{"compound": "wurtzite Al0.75Sc0.25N with Zn on 8.33% of the cation sites and Ti on 8.33% of the cation sites", "system": "stress-free, one quasi-random Al28Sc12Ti4Zn4N48 cell", "method": "r2SCAN meta-GGA", "remark": "the same calculation in r2SCAN+rVV10 missed its lab check", "electromechanical coupling coefficient k_t² [%]": 16.1}
{"compound": "wurtzite-type GaN with lanthanum substituted on 33.3% of the cation sites", "system": "(0001) film, equibiaxial strain +2%, one SQS realization, cell contents Ga32La16N48", "method": "r2SCAN+rVV10", "remark": "not checked against measurements; functionals disagree widely", "electromechanical coupling coefficient k_t² [%]": 5.9}
{"compound": "wurtzite-type AlN with dysprosium substituted on 25% of the cation sites", "system": "cell and ions relaxed to zero stress, single Al36Dy12N48 SQS cell", "method": "HSE06 hybrid DFT", "remark": "the same calculation in r2SCAN+rVV10 missed its lab check", "electromechanical coupling coefficient k_t² [%]": 10.4}
{"compound": "wurtzite AlN with Ca on 8.33% of the cation sites and Ti on 8.33% of the cation sites", "system": "(0001) film at -2% biaxial strain, one quasi-random Al40Ca4Ti4N48 cell", "method": "DFT (PBEsol)", "remark": "the same calculation in r2SCAN+rVV10 missed its lab check", "electromechanical coupling coefficient k_t² [%]": 5.0}
{"compound": "wurtzite AlN with Mg on 8.33% of the cation sites and Zr on 8.33% of the cation sites", "system": "(0001) film at +2% biaxial strain, one quasi-random Al40Mg4Zr4N48 cell", "method": "r2SCAN+rVV10", "remark": "this method missed its lab check", "electromechanical coupling coefficient k_t² [%]": 18.6}
{"compound": "wurtzite Al0.67Sc0.33N with Ga on 8.33% of the cation sites", "system": "stress-free, one quasi-random Al28Sc16Ga4N48 cell", "method": "DFT (PBEsol)", "remark": "the same calculation in r2SCAN+rVV10 missed its lab check", "electromechanical coupling coefficient k_t² [%]": 22.1}
{"compound": "wurtzite-type Al0.67Sc0.33N with boron substituted on 4.17% of the cation sites", "system": "cell and ions relaxed to zero stress, single Al30Sc16B2N48 SQS cell", "method": "DFT (PBEsol)", "remark": "the same calculation in r2SCAN+rVV10 missed its lab check", "electromechanical coupling coefficient k_t² [%]": 25.9}
{"compound": "wurtzite Al0.67Sc0.33N:Ge with 12.5% cation-site substitution and 4.17% of cation sites vacant for charge compensation", "system": "cell and ions relaxed to zero stress, single Al24Sc16Ge6N48 SQS cell", "method": "r2SCAN+rVV10", "remark": "this method missed its lab check", "electromechanical coupling coefficient k_t² [%]": 17.5}
{"compound": "magnesium- and zirconium-codoped wurtzite AlN, with 16.7% and 16.7% of cation sites occupied, respectively", "system": "(0001) film, equibiaxial strain -1%, one SQS realization, cell contents Al32Mg8Zr8N48", "method": "r2SCAN meta-GGA", "remark": "the same calculation in r2SCAN+rVV10 missed its lab check", "electromechanical coupling coefficient k_t² [%]": 12.4}
{"compound": "calcium- and silicon-codoped wurtzite GaN, with 16.7% and 16.7% of cation sites occupied, respectively", "system": "(0001) film, equibiaxial strain -2%, one SQS realization, cell contents Ga32Ca8Si8N48", "method": "r2SCAN meta-GGA", "remark": "not checked against measurements; functionals disagree widely", "electromechanical coupling coefficient k_t² [%]": 0.1}
{"compound": "wurtzite AlN with In on 4.17% of the cation sites and Y on 4.17% of the cation sites", "system": "stress-free, one quasi-random Al44In2Y2N48 cell", "method": "r2SCAN meta-GGA", "remark": "the same calculation in r2SCAN+rVV10 missed its lab check", "electromechanical coupling coefficient k_t² [%]": 7.0}
{"compound": "wurtzite AlN with Mg on 16.7% of the cation sites and Ti on 16.7% of the cation sites", "system": "(0001) film at -3% biaxial strain, one quasi-random Al32Mg8Ti8N48 cell", "method": "r2SCAN+rVV10", "remark": "this method missed its lab check", "electromechanical coupling coefficient k_t² [%]": 3.5}